the Cu(110) slab with a single S-for-Cu substitution at 2.5 Å depth was studied in rev-vdW-DF2, where its height of S above the clean surface's top atoms equals -2.66 Å, its displacement of S from the lattice site equals 0.19 Å, its distance from S to the nearest Cu equals 2.40 Å, its Bader charge of S equals -0.63 e and its largest displacement of a host atom equals 0.10 Å.
Within r2SCAN+rVV10, Ta_5 cluster supported on a MoS₂ monolayer (lowest flat-lying form) is found to have a shortest Ta-Ta distance within the cluster of 2.69 Å, a shortest distance to a surface S atom of 2.32 Å, a net Bader charge on the cluster of 4.07 e, a net Hirshfeld spin moment on the cluster of 3.0 μB and an adhesion energy against the free cluster frozen in this shape (positive if bound) of 10.62 eV.
Within ωB97M-V//PBE0-D3(BJ), gaseous BiCl (remark: spin-orbit coupling is treated only roughly) is found to have a ground-state spin multiplicity of 3.
a Si dangling bond back-bonded to two O atoms and one Si atom near the SiO₂/Si₀.₇₅Ge₀.₂₅(110) interface (Si₀.₇₅Ge₀.₂₅ strained to Si) (1.4 Å into the amorphous SiO2 from interface 1, total charge -1, reaction: Si-H + H in a bond of the channel → bare Si + H2) was studied in HSE06 + transition-state theory with a kT/h prefactor (remark: one path at one site in one model; the bonds that change differ from those named; this method missed its lab check), where its log10 of the zero-point-corrected forward rate per second (at 125 °C) equals -12.5 and its log10 of the zero-point-corrected forward rate per second (at 400 °C) equals -1.9.
An In atom (neighbours O at 2.13, 2.13, 2.14 and 2.22 Å; H at 1.75 Å; nearest metal In at 3.31 Å; 1.75 Å from the defect) at interstitial H (charge -1; as H on metal; nearest metals In at 1.8 Å, Ga at 2.7 Å, In at 2.9 Å, Ga at 3.3 Å and Ga at 3.7 Å) in amorphous indium gallium zinc oxide with an atomic ratio of In:Ga:Zn = 2:2:1 was studied in HSE06 ΔSCF on r2SCAN geometries (remark: not checked against measurements; a learned potential made the glass; usually not the lowest form at this charge; includes a lasting rearrangement of the glass; without the cell's charged background, about 0.2 eV higher per unit of positive charge), where its core-level In 3d binding-energy shift (relative to its element's mean in the defect-free film) equals -0.68 eV.
Within PBEsol, the band of the antisymmetric N-C stretch of CH3 bonded to N (mixed with the skeletal bend at Si bonded to C, two N and O; the higher in wavenumber of 2 such; one mode per cell) at the reacting site after the step O-H* + SiMe2(NMe2)2 → O-SiMe(NMe2)2* + CH4 on SiO₂(101) (α-cristobalite, 4.9 single silanols/nm²) (1.6 nm² cell) (remark: the product may have lower forms) is found to have a mean length of the stretching bonds of 1.444 Å.
Within transition-state theory on optB88-vdW//r2SCAN+rVV10, the reaction AlCl3 → AlCl2* + Cl* at a full inhibitor layer of aniline (bound by aniline → C6H6N* + ½ H2; 1.9 per nm²), less one molecule per cell, on bare ruthenium(0001) (1.57 nm² cell, gas at 10 Pa) (remark: not checked against measurements; with estimated vibrations) is found to have a log10 of the rate constant of the reaction from the adsorbed state in s⁻¹ (250 °C) of 12.1.
A Zn atom (neighbours O at 1.91, 1.96, 2.04 and 2.06 Å; nearest metal In at 3.02 Å; 2.45 Å from the defect) at interstitial H (charge +1; as a hydroxyl; nearest metals Zn at 2.4 Å, Zn at 2.5 Å, In at 2.6 Å, In at 2.7 Å and In at 2.9 Å) in amorphous InZnO_x (In/Zn = 2/1) was studied in LAK ΔSCF on r2SCAN geometries (remark: not checked against measurements; a learned potential made the glass; without the cell's charged background, about 0.2 eV higher per unit of positive charge), where its core-level Zn 2p binding-energy shift (relative to its element's mean in the defect-free film) equals 0.47 eV.
An ordered monolayer of the alkene C14H12 (Si-H* + R-CH=CH2 → Si-CH2CH2R*, R = biphenyl-4-yl) on Si(111) surface whose outermost atoms are each bonded to one terminal H (3.91 molecules per nm², 2 per cell) was studied in rev-vdW-DF2 (remark: this kind of calculation missed its lab check), where its monolayer thickness (from the uncoated surface's top atom to the molecules', not counting H) equals 10.7 Å.
Within B2GP-PLYP-D3(BJ)//ωB97X-D3(BJ), the gas-phase ion-pair formation e⁻ + Ta(SiCl3)Cl4 → Ta(SiCl3)Cl3⁺ (rearranged) + Cl⁻ + e⁻ (remark: not checked against measurements) is found to have a thermochemical threshold energy at 0 K of 7.49 eV.
a capacitor at V = 0 (film: wurtzite Al₀.₆₇Sc₀.₃₃N (0001), both electrodes: NbN (111) with Nb termination) (8 cation planes thick, ordered alloy with zigzag chains of the rarer cation, rock-salt NbN strained to fit the film, abrupt single-domain model) was studied in PBEsol on r2SCAN+rVV10 geometries (remark: the same calculation in HSE06 missed its lab check; the electrode is strained by up to 5.0%; a band edge may be pinned at the Fermi level), where its electron barrier (interface that the polarization points away from) equals 0.78 eV, its electron barrier (interface that the polarization points toward) equals 0.19 eV, its hole barrier (interface that the polarization points away from) equals 1.85 eV and its hole barrier (interface that the polarization points toward) equals 2.44 eV.
A N dopant on an O site complexed with an O-site vacancy in IGZO (InGaZnO₄) (space group #10) (with its cations ordered, on the O site with 2 Ga + 2 Zn neighbours at a mean 2.03 Å and the O site with 3 In + 1 Zn neighbours at a mean 2.12 Å, net spin 1 μB at charge +2 and 0 μB at charge +1, in a metastable form at charge +1) was studied in HISS (remark: the pair isn't bound at some charges; such values missed their lab check), where its emission width at 0 K (electron capture at charge +2) equals 0.43 eV and its emission width at 0 K (hole capture at charge +1) equals 0.46 eV.
A Lu dopant on a Hf site in ferroelectric orthorhombic hafnium dioxide (net spin 1 μB at charge 0 and 0 μB at charge -1) was studied in DD-r2SCAN + one-dimensional multiphonon theory with HSE06 coupling (remark: the same atoms are lower as another defect; from an extrapolated curve; near or past the s-wave limit, so it only shows fast capture; such values missed their lab check badly, and real capture can be far faster), where its direct multiphonon capture cross-section at 300 K (hole capture at charge -1) equals 4.5e-13 cm².
Within LDA, Hf₀.₂₅Zr₀.₇₅O₂ (polar orthorhombic Pca2₁) doped with Ca on 3.12% of the cation sublattice and charge-balanced by vacancies on 1.56% of O sites (stress-free, one quasi-random Zr24Hf7CaO63 cell, single domain, axis 1 the long one and 3 along the polarization as counted from fluorite) (remark: not checked against measurements) is found to have a piezoelectric constant d33 of -3.1 pm/V, a piezoelectric constant d31 of 0.2 pm/V, a piezoelectric constant d32 of -3.2 pm/V, a piezoelectric constant d15 of -1.3 pm/V, a piezoelectric constant d24 of 8.8 pm/V and a piezoelectric constant d33,f of a clamped film (along c) of -4.17 pm/V.
Y2MgGe2 (space group P4/mbm) (r2SCAN structure) was studied in PBEsol, where its ballistic conductance per area (across the (001) plane) equals 0.293 ×10¹⁵ S/m², its ballistic conductance per area (across the (100) plane) equals 0.197 ×10¹⁵ S/m², its ballistic conductance per area (across the (110) plane) equals 0.191 ×10¹⁵ S/m², its ballistic conductance per area (across the (101) plane) equals 0.280 ×10¹⁵ S/m² and its ballistic conductance per area (across the (111) plane) equals 0.269 ×10¹⁵ S/m².
Within binary-encounter-Bethe (BEB) theory on Hartree-Fock orbitals with an ωB97M-V threshold, gaseous HfF4(SMe2) (name: (dimethyl sulfide)tetrafluorohafnium) (remark: not checked against measurements; Hartree-Fock's electronic state may differ from DFT's) is found to have a total electron-impact ionization cross section at 12 eV of 0.240 Å², a total electron-impact ionization cross section at 15 eV of 0.785 Å², a total electron-impact ionization cross section at 20 eV of 2.99 Å², a total electron-impact ionization cross section at 30 eV of 7.79 Å², a total electron-impact ionization cross section at 50 eV of 12.6 Å² and a total electron-impact ionization cross section at 70 eV of 14.4 Å².